DFT results

| formula | symmetry | case | method | result | measured |
|---|---|---|---|---|---|
| Rh2Al5 | P6_3/mmc, hexagonal | - | BLYP | electronic density of states near the Fermi level (within about 0.4 eV) 0.174 states/eV per atom | - |
| S (sulfur) | P3_2, trigonal | point defect Pt_S (site 1 of 2), 1 in 27 | DFT-LDA | computed largest gap near EF 1.305 eV; computed energy gap between occupied and unoccupied states 1.305 eV | undoped S (orthorhombic, Fddd): band gap 2.6 eV |